Computed values

rhombohedral Zn6HgS7 (R3m, #160) by HSE -> theoretical smallest direct gap 2.030 eV